First-principles data

Compound & Space group & Case & Functional & Free path beyond which half of the heat is carried at 300 K by the Boltzmann equation in a learned potential [nm] \\
\hline
Bi$_2$Ca$_2$Sr & P$\bar{3}$m1, trigonal & temperature: 300 & Boltzmann equation in PET-MAD (on a structure that the potential relaxed and DFT didn't) & 28.1 \\